Calculated properties

Ba3MnPu2O9 (P-3m1) | r2SCAN+U shifted to the HSE06 gap | long-wavelength index of refraction: 2.44 | electronic dielectric constant: 5.95 | refractive index at a wavelength of 589 nm: 3.02 | optical birefringence (λ → ∞): 0.022 | birefringence at a wavelength of 589 nm: 0.084 | direct absorption onset at α = 1 μm⁻¹: 1.84 eV